Calculated properties

Cu3SbSe4 (I-42m), r2SCAN structure
functional: r2SCAN + Boltzmann transport with a constant mean free path
remark: this method missed its lab check
single-band carrier concentration at 295 K from the absolute value of the mean RH: 0.490 ×10²² cm⁻³
Hall-effect mobility at 295 K per nm of carrier mean free path: 2.43 cm2/V·s

D022 NbNi₃, r2SCAN structure
functional: PBEsol + Boltzmann transport with a constant mean free path
remark: the same calculation in r2SCAN missed its lab check
single-band carrier concentration at 295 K from the absolute value of the mean RH: 6.85 ×10²² cm⁻³
Hall-effect mobility at 295 K per nm of carrier mean free path: 0.682 cm2/V·s